DFT results

BaLa₂SnO₆ (R3); HISS+SOC; calculated smallest direct gap 5.867 eV
ordered Ga₀.₇₅Al₀.₂₅P₀.₇₅Sb₀.₂₅ (Amm2); HSE06; calculated band gap 0.86 eV
Co₄AlSi₃ (Im3̄m); r²SCAN+rVV10; density of states within about 0.4 eV of the Fermi level 0.157 states/eV per atom; spin polarisation near the Fermi level 48.85 %; largest spin moment on one atom 0.879 μB; energy of mixing from CoSi and CoAl in the Pm-3m structure -77.08 meV/atom
ordered SrTe₀.₂₅Se₀.₇₅ (Pmmm); r²SCAN+D3(BJ); volume 32.0 Å³ per atom
Cs2MnF2Cl4 (I4/mmm); PBEsol (remark: doubtful); hole mass (harmonic mean over directions) 1.467 m_e
LuPdSi (P6₃/mmc); PBEsol; bulk modulus 122 GPa
IrPtSn₄ (P4/mmm); HISS+SOC; calculated band gap 0.00 eV
NbMoCN (R3m), at 10 GPa; optB86b-vdW; volume 10.5 Å³ per atom
alpha-hafnium metal, under biaxial strain of +0.5% in the (101̄0) plane; PBEsol; density of states within about 0.2 eV of the Fermi level 0.820 states/eV per atom; mean Fermi velocity 3.867 10⁵ m/s; Drude plasma energy (mean over directions) 4.188 eV; resistivity times mean free path, ρλ (mean over directions) 13.84 10⁻¹⁶ Ω m²; energy relative to the unstrained cell 0.817 meV/atom; mean in-plane stress, positive in tension 1.131 GPa
Mg4IrPtSi2 (P-6m2); PET-OMat-S (machine-learned potential); lowest optical phonon at the zone centre (negative if imaginary) 79.38 cm⁻¹
TaW4 (R-3m); HISS; density of states within about 0.2 eV of the Fermi level 0.287 states/eV per atom
PoCl (C2/m), under biaxial strain of +0.75% in the (001) plane; r²SCAN+D3(BJ); calculated smallest direct gap 0.680 eV